{"formula": "Cu2MnSn(211) surface", "sg": "No. 225", "xc": "r²SCAN", "E_surf [J/m²]": 1.0}